First-principles data

[DFT-PBEsol] CaMg2Bi2 (space group P-3m1), neutral Mg-on-Ca antisite, 30-atom cell, from the pure elements (remark: doubtful): defect formation enthalpy ΔH_f = 1.79 eV
[PET-OMAD-S (machine-learned potential)] L12 AuPd3: shear modulus (VRH average) = 39.99 GPa, VRH-averaged elastic modulus E = 111.4 GPa, mixing energy relative to Pd and Au in the Fm-3m structure = -50.94 meV per atom, ν_H = 0.393, longitudinal wave velocity of the polycrystalline aggregate = 3.997 km s⁻¹, transverse acoustic velocity v_T in polycrystalline form = 1.680 km s⁻¹
[DFT-PBE] PtNiSi2 (space group Pmn21), (100) surface, 5.2 Å film: γ_surf = 1.61 J m-2
[DFT-PBE] SnSe2, neutral Se-on-Sn antisite in a sheet, 36-atom cell: ionisation energy = 6.04 eV
[DFT-PBEsol] SnCo2Au (space group P-6m2): length of lattice vector a = 3.994 angstrom, unit-cell edge length c = 4.679 angstrom
[DFT-PBEsol] AlGaRu2(110) (space group P4/mmm), film thickness 4.2 Å: work function φ = 4.74 eV
[MACE-MPA-0 (machine-learned potential)] WNbB2(010) (space group Amm2), film thickness 4.8 Å: γ_surf = 3.31 J m-2
[DFT-PBE] thenardite (Na2SO4) (space group Fddd): theoretical E_g = 4.99 eV
[DFT-r2SCAN] Al4GeO8 (space group C2/m): cell volume per atom = 9.9 Å³/atom
[DFT-r2SCAN] MoWO6 (space group Pm), 2D slab, layer number N = 1 (remark: doubtful): electron affinity = 7.11 eV
[PBEsol+D3] laitakarite (Bi4Se3) (space group R-3m), neutral Se-on-Bi antisite (Se_Bi) (next to 6 Se), 28-atom host supercell, Se-rich regime: defect formation enthalpy ΔH_f = 1.01 eV
[DFT-PBEsol] orthorhombic TiNiSi (space group Pnma), (001) surface, 10.5 Å film: work function φ = 3.67 eV
[DFT-PBEsol] Pt2Pd2Al3Zn (space group Fmm2): formation energy from the elements = -0.84 eV per atom
[DFT-PBEsol] β-Nb2C (space group P-31m): density of electronic states g(E) within roughly 0.4 eV on either side of the Fermi level = 0.473 states/eV per atom
[MACE-MPA-0 (machine-learned potential)] AlSc3O6 (space group R3): shear modulus (VRH average) = 89.80 GPa, VRH-averaged elastic modulus E = 230.6 GPa, Γ-point frequency of the computational cell's topmost phonon branch = 641.7 cm⁻¹, ΔE_mix vs. R-3c Sc2O3 and R-3c Al2O3 = 35.21 meV per atom, ν_H = 0.284, longitudinal wave velocity of the polycrystalline aggregate = 8.767 km s⁻¹
[DFT-PBEsol] TiGeSb(100) (space group P4/nmm), film thickness 3.7 Å: γ_surf = 1.30 J m-2
[HSE06@PBE] GeSiO4(110) (space group I41md), film thickness 4.3 Å: electron affinity = 5.05 eV
[MACE-MPA-0+D3(BJ) (machine-learned potential)] Na2TaNbO6 (space group R3), neutral O vacancy (site 2 of 2), 40-atom cell, from the pure elements: defect formation enthalpy ΔH_f = 5.33 eV
[DFT-r2SCAN] AlB2-type MoB2(10-11), film thickness 10.2 Å: mean nearest-neighbour distance = 1.900 angstrom, slab thickness between the outermost nuclei = 8.797 angstrom, min. internuclear distance = 1.644 angstrom
[DFT-PBE] CdS (space group P63mc), (10-10) surface, 10.9 Å film: mean nearest-neighbour distance = 2.487 angstrom, slab thickness between the outermost nuclei = 10.23 angstrom, min. internuclear distance = 2.393 angstrom
[DFT (LDA)] galena (PbS) (space group Fm-3m), (001) surface, 8.9 Å film: theoretical E_g^dir = 0.832 eV; vs experiment: bulk PbS (rocksalt, Fm-3m): smallest direct gap 0.41 eV (300 K, direct)
[optB88-vdW] Sc4Ir7Si6 (space group Im-3m), Hf substituting for Sc, 1 in 8 (remark: doubtful: it includes the strain energy of another functional's geometry): substitutional energy = 0.15 eV
[PBE+D3(BJ)] AgKSiO3(001) (space group C2/c), film thickness 10.0 Å: theoretical E_g = 2.17 eV
[DFT-PBE] Ge2BiSbTe5(010) (space group Cm), film thickness 6.2 Å: ionisation energy = 4.61 eV